First-principles data

Crystal, Space group, Case, Theory, Electron effective mass [m_0]
monoclinic BiS2 (bismuth sulfide), "C2/m, #12", under uniaxial strain of -1.6% in the [001] direction, r2SCAN+D3(BJ), 0.42